gas-phase dissociative electron attachment e⁻ + Cu(acac)(C2Me2) → Cu(C2Me2)⁻ (as loosely held pieces) + acac, C2Me2: 2-butyne, acac: acetylacetonato | B2GP-PLYP-D3(BJ)//ωB97X-D3(BJ) (remark: not checked against measurements) | thermochemical reaction threshold ΔE(0 K): 4.06 eV
the gas-phase ion-pair formation e⁻ + SbMe2Ph → SbMePh⁺ + CH3⁻ + e⁻ | CCSD(T)//ωB97X-D3(BJ) (remark: not checked against measurements) | thermochemical reaction threshold ΔE(0 K): 9.47 eV
gas-phase dissociative electron attachment e⁻ + TiH(vinyl)3 → TiH(vinyl)2 + C2H3⁻ | B2GP-PLYP-D3(BJ)//ωB97X-D3(BJ) (remark: not checked against measurements) | thermochemical reaction threshold ΔE(0 K): 2.37 eV
the gas-phase dissociative ionization e⁻ + Hf(OMe)4(OMe2) → Hf(OMe)3(OMe2) + OCH3⁺ (rearranged) + 2 e⁻ | r2SCAN-D4//ωB97X-D3(BJ) (remark: not checked against measurements) | thermochemical reaction threshold ΔE(0 K): 12.34 eV
gas-phase ion-pair formation e⁻ + Sc(NEtMe)2(OH) → Sc(NEtMe)(OH)⁻ (rearranged) + NEtMe⁺ (rearranged) + e⁻ | B2GP-PLYP-D3(BJ)//ωB97X-D3(BJ) (remark: not checked against measurements) | thermochemical reaction threshold ΔE(0 K): 8.33 eV
the gas-phase dissociative electron attachment e⁻ + VH(NHMe)3 → V(NHMe)3 + H⁻ | B2GP-PLYP-D3(BJ)//ωB97X-D3(BJ) (remark: not checked against measurements) | thermochemical reaction threshold ΔE(0 K): 2.07 eV
gas-phase ion-pair formation e⁻ + Co(CO)(NO)(NCMe) → Co(CO)(NCMe)⁺ + NO⁻ + e⁻, NCMe: acetonitrile | CCSD(T)//ωB97X-D3(BJ) (remark: not checked against measurements; some of this molecule's thresholds have a large triples correction) | thermochemical reaction threshold ΔE(0 K): 7.63 eV
the gas-phase dissociative ionization e⁻ + GaH2(hmds) → GaH2⁺ + hmds + 2 e⁻, hmds: bis(trimethylsilyl)amido | r2SCAN-D4//ωB97X-D3(BJ) (remark: not checked against measurements) | thermochemical reaction threshold ΔE(0 K): 11.03 eV
gas-phase dissociative ionization e⁻ + SeMe(SMe) → SeMe + SMe⁺ (rearranged) + 2 e⁻ | B2GP-PLYP-D3(BJ)//ωB97X-D3(BJ) (remark: not checked against measurements) | thermochemical reaction threshold ΔE(0 K): 10.24 eV
gas-phase dissociative electron attachment e⁻ + RuH(hfac)(CO)2 → RuH(CO)2⁻ + hfac, hfac: hexafluoroacetylacetonato | r2SCAN-D4//ωB97X-D3(BJ) (remark: not checked against measurements) | thermochemical reaction threshold ΔE(0 K): 3.07 eV
the gas-phase dissociative electron attachment e⁻ + YEt2(OH) → YEt2 + OH⁻ | r2SCAN-D4//ωB97X-D3(BJ) (remark: not checked against measurements) | thermochemical reaction threshold ΔE(0 K): 3.77 eV
the gas-phase ion-pair formation e⁻ + CoCp(PMe3) → CoCp⁻ + PMe3⁺ + e⁻ | ωB97M-V//ωB97X-D3(BJ) (remark: not checked against measurements; a structure keeps a stray imaginary mode) | thermochemical reaction threshold ΔE(0 K): 9.00 eV
gas-phase dissociative electron attachment e⁻ + B(NH2)(NHtBu)2 → B(NH2)(NHtBu) + NHtBu⁻ | r2SCAN-D4//ωB97X-D3(BJ) (remark: not checked against measurements) | thermochemical reaction threshold ΔE(0 K): 3.91 eV
gas-phase dissociative ionization e⁻ + V(SiMe3)Cl3 → V(SiMe3)Cl2⁺ (rearranged) + Cl + 2 e⁻ | r2SCAN-D4//ωB97X-D3(BJ) (remark: not checked against measurements) | thermochemical reaction threshold ΔE(0 K): 10.43 eV
the gas-phase dissociative electron attachment e⁻ + PdCl2(tmeda) → PdCl(tmeda)⁻ (rearranged) + Cl, tmeda: tetramethylethylenediamine | PBE0-D3(BJ)//ωB97X-D3(BJ) (remark: not checked against measurements) | thermochemical reaction threshold ΔE(0 K): 2.45 eV
gas-phase dipolar dissociation e⁻ + ZrCl4(NH3) → ZrCl4⁻ + NH3⁺ + e⁻ | CCSD(T)//ωB97X-D3(BJ) (remark: not checked against measurements) | thermochemical reaction threshold ΔE(0 K): 9.51 eV
gas-phase dissociative electron attachment e⁻ + SiF4(NHMe2) → SiF4⁻ + HNMe2 | CCSD(T)//ωB97X-D3(BJ) (remark: not checked against measurements) | thermochemical reaction threshold ΔE(0 K): 1.02 eV
the gas-phase dissociative ionization e⁻ + Ta(NtBu)(NMe2)3 → Ta(NtBu)(NMe2)2 + NMe2⁺ (rearranged) + 2 e⁻ | r2SCAN-D4//ωB97X-D3(BJ) (remark: not checked against measurements) | thermochemical reaction threshold ΔE(0 K): 9.74 eV
the gas-phase ion-pair formation e⁻ + Co(EtCp)F → Co(EtCp)⁺ + F⁻ + e⁻ | r2SCAN-D4//ωB97X-D3(BJ) (remark: not checked against measurements) | thermochemical reaction threshold ΔE(0 K): 8.64 eV
gas-phase ion-pair formation e⁻ + Ge(NMe2)3 → Ge(NMe2)2⁻ + NMe2⁺ (rearranged) + e⁻ | B2GP-PLYP-D3(BJ)//ωB97X-D3(BJ) (remark: not checked against measurements) | thermochemical reaction threshold ΔE(0 K): 6.81 eV
the gas-phase dissociative electron attachment e⁻ + NbF5(NH3) → NbF4(NH3) + F⁻ | CCSD(T)//ωB97X-D3(BJ) (remark: not checked against measurements) | thermochemical reaction threshold ΔE(0 K): 2.15 eV
the gas-phase dissociative electron attachment e⁻ + TePhCl → TeCl + Ph⁻ | PBE0-D3(BJ)//ωB97X-D3(BJ) (remark: not checked against measurements) | thermochemical reaction threshold ΔE(0 K): 1.75 eV
the gas-phase ion-pair formation e⁻ + TiCl3(Me-amd) → TiCl2(Me-amd)⁺ + Cl⁻ + e⁻, Me-amd: N,N'-dimethylacetamidinato | B2GP-PLYP-D3(BJ)//ωB97X-D3(BJ) (remark: not checked against measurements) | thermochemical reaction threshold ΔE(0 K): 6.64 eV
gas-phase dissociative electron attachment e⁻ + MoCl3(NMe2) → MoCl2(NMe2)⁻ + Cl | CCSD(T)//ωB97X-D3(BJ) (remark: not checked against measurements) | thermochemical reaction threshold ΔE(0 K): 2.09 eV
gas-phase dissociative ionization e⁻ + Pt(MeCp)Me2(NH2) → PtMe2(NH2)⁺ + MeCp + 2 e⁻ | B2GP-PLYP-D3(BJ)//ωB97X-D3(BJ) (remark: not checked against measurements) | thermochemical reaction threshold ΔE(0 K): 10.03 eV
gas-phase dissociative ionization e⁻ + WCl4(OiPr)2 → WCl3(OiPr)2 + Cl⁺ + 2 e⁻ | ωB97M-V//ωB97X-D3(BJ) (remark: not checked against measurements) | thermochemical reaction threshold ΔE(0 K): 15.38 eV
gas-phase dissociative ionization e⁻ + ZrH(iPr)3 → Zr(iPr)3 + H⁺ + 2 e⁻ | PBE0-D3(BJ)//ωB97X-D3(BJ) (remark: not checked against measurements) | thermochemical reaction threshold ΔE(0 K): 16.77 eV
gas-phase dissociative ionization e⁻ + Mo(allyl)(CO)2 → Mo(allyl)(CO)⁺ + CO + 2 e⁻ | CCSD(T)//ωB97X-D3(BJ) (remark: not checked against measurements; some of this molecule's thresholds have a large triples correction; a ground state's spin is unsure) | thermochemical reaction threshold ΔE(0 K): 8.26 eV
WCl4 + Br⁻ channel of DEA to gaseous WCl4Br | CCSD(T)//ωB97X-D3(BJ) (remark: not checked against measurements; some of this molecule's thresholds have a large triples correction) | thermochemical reaction threshold ΔE(0 K): -1.15 eV
gas-phase dissociative electron attachment e⁻ + Hf(OMe)4(OMe2) → Hf(OMe)3(OMe2) + OCH3⁻ | B2GP-PLYP-D3(BJ)//ωB97X-D3(BJ) (remark: not checked against measurements) | thermochemical reaction threshold ΔE(0 K): 3.72 eV
the gas-phase ion-pair formation e⁻ + AsH2(NiPr2) → AsH(NiPr2)⁺ + H⁻ + e⁻ | PBE0-D3(BJ)//ωB97X-D3(BJ) (remark: not checked against measurements) | thermochemical reaction threshold ΔE(0 K): 8.55 eV
gas-phase dissociative ionization e⁻ + ScEt3 → ScEt2 + C2H5⁺ + 2 e⁻ | r2SCAN-D4//ωB97X-D3(BJ) (remark: not checked against measurements) | thermochemical reaction threshold ΔE(0 K): 11.04 eV